{"formula": "TiRh2", "sg": "Cmmm, No. 65", "case": "-0.5% biaxial strain in the (001) plane", "xc": "PET-OMAD-S (machine-learned potential)", "remark": "without LO-TO splitting", "top zone-centre optical mode [cm-1]": 284}
{"formula": "BaLaAuS3", "sg": "Cmcm, No. 63", "xc": "r2SCAN meta-GGA", "remark": "without LO-TO splitting", "top zone-centre optical mode [cm-1]": 276}
{"formula": "Hf3TiC2N2", "sg": "P4/mmm, No. 123", "xc": "PET-OMat-S (machine-learned potential)", "remark": "without LO-TO splitting", "top zone-centre optical mode [cm-1]": 678}
{"formula": "ScCo2Sn", "sg": "Fm-3m", "case": "+1.5% biaxial strain in the (001) plane", "xc": "HSE06 hybrid DFT", "remark": "doubtful; without LO-TO splitting", "top zone-centre optical mode [cm-1]": 259}
{"formula": "AgAl2O3Cl", "sg": "Cm", "xc": "SevenNet-0 (machine-learned potential)", "remark": "without LO-TO splitting", "top zone-centre optical mode [cm-1]": 848}
{"formula": "MoCd4", "sg": "Im-3m, No. 229", "case": "on the lattice of MoIn4", "xc": "HSE06 hybrid DFT", "remark": "doubtful; without LO-TO splitting", "top zone-centre optical mode [cm-1]": 249}
{"formula": "Li2BaMg2Ga2", "sg": "R-3m, No. 166", "xc": "PET-OMAD-S (machine-learned potential)", "remark": "without LO-TO splitting", "top zone-centre optical mode [cm-1]": 355}
{"formula": "TiIr7", "sg": "Fm-3m", "case": "+2% biaxial strain in the (001) plane", "xc": "GFN1-xTB (tight binding)", "remark": "without LO-TO splitting", "top zone-centre optical mode [cm-1]": 168}
{"formula": "TaNi5", "sg": "P-62m", "xc": "EAM (force field)", "remark": "without LO-TO splitting", "top zone-centre optical mode [cm-1]": 301}
{"formula": "NaAgF2", "sg": "P21/m, No. 11", "case": "+1% uniaxial strain along [100]", "xc": "DFT (PBEsol)", "remark": "without LO-TO splitting", "top zone-centre optical mode [cm-1]": 298}
{"formula": "TaPd2", "sg": "Immm", "case": "-2.25% uniaxial strain along [001], other dimensions held", "xc": "PET-OMat-S (machine-learned potential)", "remark": "without LO-TO splitting", "top zone-centre optical mode [cm-1]": 213}
{"formula": "Ga3B2As5", "sg": "Imm2, No. 44", "xc": "r2SCAN meta-GGA", "remark": "without LO-TO splitting", "top zone-centre optical mode [cm-1]": 604}
{"formula": "Rb2VCl3F", "sg": "Immm, No. 71", "xc": "r2SCAN meta-GGA", "remark": "not the ground state; without LO-TO splitting", "top zone-centre optical mode [cm-1]": 359}
{"formula": "Os2Se5", "sg": "C2/m, No. 12", "xc": "r2SCAN meta-GGA", "remark": "without LO-TO splitting", "top zone-centre optical mode [cm-1]": 389}
{"formula": "NbMo2C2N", "sg": "Amm2, No. 38", "xc": "DFT (PBEsol)", "remark": "without LO-TO splitting", "top zone-centre optical mode [cm-1]": 633}
{"formula": "YZrP2", "sg": "R-3m, No. 166", "xc": "HSE06 hybrid DFT", "remark": "without LO-TO splitting", "top zone-centre optical mode [cm-1]": 352}